compound	space group	system	method	strain normal to the (0001) plane [%]
GaAlN2 (gallium aluminum nitride)	P3m1	+3% biaxial strain in the (0001) plane	PBE	-1.491
In2BAs3	P3m1	+1% biaxial strain in the (0001) plane	PBE	-0.487
Sn3Si	P3m1	-1% biaxial strain in the (0001) plane	PBE	0.391
TiCrAlC	P-3m1	-1% biaxial strain in the (0001) plane	PBE	0.632
Mo2STe3	P3m1	+2% biaxial strain in the (0001) plane	rev-vdW-DF2	-1.191
Sn2Si3C4Ge	R3m	+1% biaxial strain in the (0001) plane	PBEsol	-0.361
Ti5C2N3	R-3m	+2% biaxial strain in the (0001) plane	PBEsol	-1.094
Hf4AlN3	P63/mmc	-0.5% biaxial strain in the (0001) plane	PBEsol	0.387
W3MoSe6Te2	P3m1	-0.75% biaxial strain in the (0001) plane	PBE+D3(BJ)	0.307
K2TaNbO6 (potassium tantalum niobium oxide)	R3m	+0.75% biaxial strain in the (0001) plane	PBE	-0.359
Ti4CN3	R-3m	+3% biaxial strain in the (0001) plane	PBEsol	-1.863
Se	P3121	-2.4% biaxial strain in the (0001) plane	PBE+D3(BJ)	1.378
Si3Ge2Sn	P3m1	+1% biaxial strain in the (0001) plane	r²SCAN	-0.377
In5Sb4Bi	R3m	+1.6% biaxial strain in the (0001) plane	PBEsol	-1.008
WMoN2	P3m1	-2.4% biaxial strain in the (0001) plane	PBE	1.365
GaN (gallium nitride)	-	+1% biaxial strain in the (0001) plane	PBE	-0.446